{"formula": "VCu3", "sg": "Pm-3m", "xc": "DFT (r2SCAN)", "magnetic moment [μ_B/atom]": 0.85}
{"formula": "O6Pb2RuTa", "sg": "P4/mmm, #123", "case": "under biaxial strain of +2% in the (110) plane, other dimensions fixed", "xc": "DFT (PBEsol)", "magnetic moment [μ_B/atom]": 0.10}
{"formula": "AuFe8", "sg": "Immm, #71", "case": "↑↓↑↓ spin stacking of (001) planes", "xc": "MS-PBEl", "magnetic moment [μ_B/atom]": 0.00}
{"formula": "Cr2NiO6Sc", "sg": "R3, #146", "case": "-3.6% uniaxial deformation along [11-20]", "xc": "hybrid DFT (HSE06)", "magnetic moment [μ_B/atom]": 0.30}
{"formula": "BrFeLaNb2O7", "sg": "P4/mmm, #123", "xc": "DFT (r2SCAN)", "magnetic moment [μ_B/atom]": 0.34}
{"formula": "KTe6U2", "sg": "Immm, #71", "xc": "hybrid DFT (HSE06)", "magnetic moment [μ_B/atom]": 0.44}
{"formula": "RhCo3", "sg": "P-6m2", "case": "-1% uniaxial strain along [0001]", "xc": "DFT-LDA", "magnetic moment [μ_B/atom]": 1.27}
{"formula": "MgReF6", "sg": "R-3", "case": "at 10 GPa", "xc": "DFT (r2SCAN)", "magnetic moment [μ_B/atom]": 0.38}
{"formula": "Hf2S10SnV2", "sg": "P-3m1, #164", "case": "cell parameters taken from Hf2SnV2Se10", "xc": "DFT (r2SCAN)", "magnetic moment [μ_B/atom]": 0.13}
{"formula": "Eu3HgSTe3", "sg": "R3m, #160", "xc": "DFT (PBEsol)", "magnetic moment [μ_B/atom]": 2.61}
{"formula": "FeIn5Pd4", "sg": "P4/mmm, #123", "xc": "DFT-LDA", "magnetic moment [μ_B/atom]": 0.17}
{"formula": "F5MnMo", "sg": "C2/c, #15", "xc": "hybrid DFT (HSE06)", "magnetic moment [μ_B/atom]": 0.29}